Simulation summary

* freestanding (100)-oriented ZrO2 thin film 6 cation layers thick, cut from the ferroelectric orthorhombic Pca2_1 phase, polar axis c, 1×2 cell, bare, doped with 1 Hf for Zr per 51 Å² cell, dopants in the second cation layer: LDA on r2SCAN+rVV10 geometries (remark: not checked against measurements; the doped film is only metastable) solution energy (taking up monoclinic HfO2 and giving off monoclinic ZrO2) 0.046 eV per Hf, doping-induced change in the vacuum level difference (dopant-side surface minus opposite surface) -0.02 eV
* Cu2O(111) slab with 0.8 HCl per nm² adsorbed on its originally bare surface, removal of one surface atom as CuCl(g), 1.24 nm² cell: RPBE//r2SCAN+rVV10 (remark: not checked against measurements; a rebuilt layer, which a real surface needn't reach; an upper bound; its electronic state is in doubt) lowest-energy removal cost among the sites examined, any ligands taken off the surface 2.16 eV
* initially clean MgO(100) in which O is replaced by 2 F, 0.7 per square nanometre, recoil ejection of F from the surface, kick along the outward normal to the F atom, which has 5 F-Mg bonds to the surface and lies 1.86 Å below the highest atom, 1.41 nm² cell at 0 K: r2SCAN molecular dynamics (remark: not checked against measurements; a weaker kick sends it skimming sideways, and might free it in the end) threshold energy for recoil ejection 14.6 eV, threshold recoil energy / frozen-atom removal energy 1.94
* rutile GeO2 in P42/mnm, vanadium-on-germanium substitution, net spin 1 μB at charge 0 and 2 μB at charge -1: HISS + one-dimensional multiphonon theory with HSE06 coupling (remark: other routes probably dominate; such values missed their lab check badly, and real capture can be far faster) direct multiphonon electron capture cross-section at 300 K, charge state 0 5.8e-23 cm²
* amorphous In-Ga-Zn oxide (In:Ga:Zn = 1:4:1), O atom (bonded to 1 In and 2 Ga at 1.86 to 2.06 Å), defect-free, quenched sample 3: DFT (r2SCAN) (remark: such values missed their lab check; a learned potential made the glass) ¹⁷O quadrupolar coupling constant C_Q 4.18 MHz, quadrupolar asymmetry 0.60
* [TaO(OH)3(H2O)2](aq) + C6H6O3 ⇌ [Ta(C6H5O3)(OH)4](aq) + 2 H2O, ligand, in any protonation state: maltolate: ωB97M-V/SMD//B3LYP-D4 with 12 explicit outer waters plus a DLPNO-CCSD(T) correction found without them (remark: not checked against measurements, and ωB97M-V/SMD's mean absolute error on binding constants is 2.5 log units) log K value for the reaction at 25 °C 2.6
* Na interstitial near the SiO2/Si3N4 interface, 4.8 Å into the amorphous Si3N4 from interface 2, bonded to 1 H + 3 N at charge +1: hybrid DFT (HSE06) (remark: one site in one model; shallow levels aren't counted) thermodynamically stable charge state for all Fermi levels in the gap of amorphous Si3N4 1 e
* AlH3I(ads) → AlH2I(ads) + H(ads) on Al/Cu-terminated η2-CuAl(001) in the b < c < a axis setting: rev-vdW-DF2 (remark: this method missed its lab check) forward activation barrier from the adsorbed reactant 0.63 eV
* CH2CCHC on the θ-CuAl2(101) surface terminated by Al and Cu: rev-vdW-DF2 Bader net charge Q_ads -2.61 e, adsorbate-induced work function change, one adsorbate per 1.41 nm² -0.21 eV, maximum harmonic vibrational wavenumber of the adsorbate 3088 cm⁻¹
* Fe substitutional at the Pt site of freestanding single-layer 1T-PtS2: hybrid DFT (HSE06) (remark: such values missed their lab check) charge-state transition level (0/1-) referenced to the VBM 1.45 eV, charge-state transition level (0/1-) under the CBM 1.24 eV, absolute (0/-1) transition level (vacuum level = 0) -5.56 eV
* Re2 on θ-TaN(0001) terminated by a full NH layer in place of the next N, unreacted with the surface: RPBE (remark: the same calculation in r2SCAN+rVV10 missed its lab check; rests on an intact structure that is metastable against reacting with the surface; an idealized termination; the flat form isn't level) energy of the heaped or upright form relative to the flat-lying form -1.50 eV
* amorphous GaZnO_x (Ga/Zn = 5/1), Ga atom (bonded to 4 O at 1.83 to 1.87 Å) (the 2nd highest in coupling of 3 such), defect-free, quenched sample 4: HSE06 on r2SCAN geometries (remark: such values missed their lab check; a learned potential made the glass) quadrupole interaction constant C_Q of the ⁷¹Ga nucleus 13.1 MHz
* C in Fd-3m, Ge_C at the 90° Shockley partial, Burgers vector 1/6⟨112⟩, line along ⟨110⟩, glide plane (111), core structure: glide set, with the double-period reconstruction, one defect per 10.1 Å of line: HSE06 on r2SCAN geometries (remark: the same calculation in r2SCAN missed its lab check in Si) binding energy to the dislocation (positive = attractive) at a Fermi level 0.01 eV above the VBM 3.23 eV, binding energy to the dislocation (positive = attractive) at a Fermi level 4.81 eV above the VBM 3.91 eV
* monoclinic ZrO2, nearest-neighbor Ga_Zr–Nb_Zr pair, charge -1, spin 1/2, about C1 symmetry, nucleus: Zr with 7 O at 2.06 to 2.27 Å, 3.43 Å from the atom with the most spin: hybrid DFT (HSE06) (remark: hardly checked against measurements for such a metal; the isotropic part is numerically unsure by about 3 MHz; the isotropic part lacks core polarization) smallest-magnitude principal value of the ⁹¹Zr hyperfine tensor -10.6 MHz, intermediate-magnitude principal value of the ⁹¹Zr hyperfine tensor -11.8 MHz, A(⁹¹Zr) principal value (largest in magnitude) -12.8 MHz
* amorphous InZnO_x (In/Zn = 5/1), In atom (bonded to 6 O; 3.17 Å from the defect) at interstitial H (charge +1; as a hydroxyl; nearest metals In at 2.4 Å, In at 2.6 Å, Zn at 2.8 Å, In at 2.8 Å and In at 2.8 Å): HSE06 on r2SCAN geometries (remark: such values missed their lab check, which had only other elements; a learned potential made the glass) ¹¹⁵In C_Q 294 MHz
* gaseous PCl2(NiPr2)⁺, doublet, cation of: dichloro(diisopropylamino)phosphine: ωB97X-D3(BJ) (remark: the ion is at best metastable) P Hirshfeld charge 0.39 e, lowest Hirshfeld partial charge on any Cl atom 0.08 e, maximum Hirshfeld partial charge among the Cl atoms 0.09 e, Hirshfeld group charge of the N(i-Pr)₂ ligand 0.44 e, Hirshfeld spin density on P 0.37, lowest Hirshfeld spin population among the chlorine atoms 0.10
* β-Ga2O3 in C2/m, Se_O center, threefold (two octahedral Ga neighbors) O site, charge +2, Se relaxed off the site, no free-carrier scattering, 1e20 defects/cm³, averaged over directions: HSE06 (partly with r2SCAN force constants) + T-matrix and Boltzmann transport (remark: the same calculation in r2SCAN missed its lab check on dopants that give free carriers; the defect's scattering is probably a little low) lattice thermal conductivity (LTC) at T = 200 K 17.4 W/(m·K), lattice thermal conductivity (LTC) at T = 400 K 9.29 W/(m·K), lattice thermal conductivity (LTC) at T = 600 K 6.51 W/(m·K)
* amorphous In-Ga-Zn oxide (In:Ga:Zn = 2:1:1), O atom (bonded to 3 In; 3.39 Å from the defect) at an O vacancy holding one H (charge -1; as H on metal; the missing O was bonded to 1 In, 1 Ga and 1 Zn; nearest metals Ga at 1.5 Å, In at 1.8 Å, Zn at 2.1 Å, In at 3.6 Å and In at 3.6 Å): DFT (r2SCAN) (remark: such values missed their lab check; a learned potential made the glass; it may ionize in a larger cell; metals trap two of the electrons, and in HSE06 such forms are almost never as stable as charge +1) ¹⁷O quadrupolar coupling constant C_Q 5.50 MHz, quadrupolar asymmetry 0.07
* amorphous InGaZnO4 of low density (5.24 g/cm³), O atom (neighbours Ga at 1.84 Å (which has 4 O), Zn at 1.85 Å (3 O), Zn at 1.90 Å (3 O); 2.82 Å from the defect) at an O vacancy (charge 0; the missing O was bonded to 1 In and 3 Zn; nearest metals Zn at 1.8 Å, In at 1.9 Å, Zn at 2.3 Å and Zn at 2.7 Å), 1 eV broadening, energy scale calibrated to ZnO's measured peak: r2SCAN with a full core hole (remark: such values missed their lab check; a learned potential made the glass) X-ray absorption onset E_onset at the O K edge (0.25 Mb criterion) 532.34 eV, centroid energy of the O K-edge absorption spectrum between 528 and 548 eV 538.78 eV, energy of the 1st of 4 peaks in the oxygen K-edge X-ray absorption spectrum 534.8 eV, energy of the 2nd of 4 maxima in the oxygen K-edge X-ray absorption spectrum 540.8 eV, position of the 3rd of 4 oxygen K-edge X-ray absorption peaks 543.3 eV, O K-edge XAS peak position (4th of 4 peaks) 545.7 eV
* rhombohedral LaAlO3 in R-3c, Hf on Al's site next to interstitial H, in its lowest form at each charge: DFT (r2SCAN) (remark: not checked against measurements) charge-state transition level (1+/0) referenced to the VBM 1.24 eV
* HfO2, O recoil, monoclinic baddeleyite structure, axes a < b < c, β = 99°, bonded to 3 Hf, 192-atom cell at 0 K, kicked about 3° off [001], 69° from pointing at a bonded neighbour, on a line that passes 1.0 Å from the O atom 2.6 Å ahead, one trajectory after a recoil of 24.8 eV: DFT (r2SCAN) (remark: not checked against measurements) stored energy of the relaxed damage 5.08 eV
* bare rutile TiO2(110), ordered monolayer of the carboxylic acid C12H25NO2 (R-COOH → RCOO* + H*, R = 11-aminoundecyl, H* on a surface anion): rev-vdW-DF2 (remark: not checked against measurements; sensitive to the slab's thickness; a small difference, which magnifies errors; at one density or more, not every molecule is bonded to the surface; at one density or more, protons moved, so the layer isn't quite the equation's product) differential reaction energy per molecule from 3.49 to 5.23 molecules/nm² (negative = favorable) -1.8 eV
* tetragonal (P42/nmc) phase of HfO2 doped with La on 6.25% of cation sites, with 1.56% of the O sites vacant for charge compensation, clamped to the polar phase's (001) plane at 0% biaxial strain, in its own lowest orientation, one quasi-random Hf30La2O63 cell: HSE06 on r2SCAN+rVV10 geometries (remark: not checked against measurements; the tetragonal cell is distorted, and is tetragonal only on average) energy of the highest filled state with respect to the polar Pca2_1 film's, with the anions as the alignment reference 0.07 eV, E_CBM − E_CBM(polar Pca21 film), aligned at the anions 0.85 eV
* zinc-blende AlAs in F-43m, magnesium hopping between interstitial positions, path: the lowest for long-range travel, charge +2: hybrid DFT (HSE06) (remark: not checked against measurements) lowest eigenvalue of the saddle-point elastic dipole tensor relative to the orientation-averaged ground state (positive for lattice expansion) -2.0 eV, middle eigenvalue of ΔP = P_saddle − ⟨P_ground state⟩, with ⟨ ⟩ the average over orientations (positive for lattice expansion) 3.1 eV, max. principal value of the migration dipole tensor, transition state minus orientational average of the ground state (> 0 for expansion) 3.1 eV
* initially bare Al(110), then modified (added Br: 1.1 per nm²), recoil ejection of Br from the surface, kick along the outward normal to the Br atom, which has 1 Br-Al bond to the surface and is outermost, 0.90 nm² cell at 0 K: r2SCAN+rVV10 on r2SCAN geometries (remark: the same calculation in r2SCAN missed its lab check on differences between elements' cohesive energies) energy to remove a neutral Br atom to infinity without relaxation 3.47 eV
* bilayer of GaSe-type GaInTe2 (Te-Ga-In-Te from the bottom) sliding from AbbA BaaB to AbbA CbbC stacking, sites lettered from the bottom, anions in capitals: r2SCAN+rVV10 (remark: not checked against measurements; the shear stress is rough) peak interlayer shear stress (out of AbbA BaaB stacking) 261 MPa
* interstitial Ti impurity in hydrogenated silicon carbonitride dielectric (amorphous SiCN:H, [H] = 39 at.%), charge 0, mean over cells: DFT (r2SCAN) (remark: the glass is a bond-switching model) Bader charge of Ti at the start of migration 1.79 e, total spin moment at the initial state (IS) of the hop 0.5 μ_B, Ti nearest-neighbor distance before migration 1.79 Å, strain energy of the glass in the initial state of migration 8.18 eV
* short-circuited Ir(110)/Pca2_1-ZrO2(001)/Ir(110) heterostructure, 8 cation planes thick, fcc Ir strained to fit the film, abrupt single-domain model, polarization counted from cubic fluorite, polarized from bottom to top, with one O moved from the film's outermost layer into the electrode at the bottom interface, one per 80 Å², neutral cell, planes counted from the interface that the polarization points away from: r2SCAN+rVV10 (remark: not checked against measurements) DOS at the Fermi level in cation layer 7 0.0046 per eV per cation, DOS at the Fermi level in cation layer 8 0.086 per eV per cation
* SiH3SiHSiH3_ad on the Si termination of tetragonal WSi2(112) already bearing W adatoms at an areal density of 18.5 nm⁻², 1.24 nm² cell: r2SCAN+rVV10//rev-vdW-DF2 (remark: the same calculation in rev-vdW-DF2 missed its lab check on clean surfaces; an adsorbate has partly split; an adsorbed state may be short-lived; the layer is metastable) formation energy (reference species: SiH4(g), H2(g)) -6.18 eV, E_ads − E_ads(clean surface), positive if weaker -5.03 eV
* ZrSiO4 in I41/amd, Re on Zr's site: r2SCAN with HSE06 band edges (remark: spin-orbit coupling matters here, and is left out; less sure for a partly filled d or f shell; a charge may not be stable; the carriers may be the host's own; the host's gap may be too narrow) charge-state transition level (2-/3-) referenced to the VBM 6.31 eV, charge-state transition level (2-/3-) under the CBM 0.13 eV
* Ge4SeS3 in P-1, C on Ge's site, an ordered alloy, on the 2i site with 2 S + 1 Se neighbours at a mean 2.47 Å: hybrid DFT (HSE06) charge-state transition level (2+/1+) referenced to the VBM 0.31 eV, charge-state transition level (2+/1+) under the CBM 1.32 eV, charge-state transition level (1+/0) referenced to the VBM 0.77 eV, charge-state transition level (1+/0) under the CBM 0.86 eV, charge-state transition level (0/1-) referenced to the VBM 1.05 eV, charge-state transition level (0/1-) under the CBM 0.58 eV
* rutile TiO2 with 1 V for Ti and 1 N for O in 16 formula units, lowest arrangement found, stress-free, space group Cm, the ideal rutile cell's axes a ≤ b: DFT-PBEsol (remark: not checked against measurements) cell length a 4.597 Å, lattice parameter b 4.597 Å, unit cell parameter c 2.938 Å, V/f.u. 31.04 Å3, largest cell-angle deviation Δθ_max from 90° 0.3 deg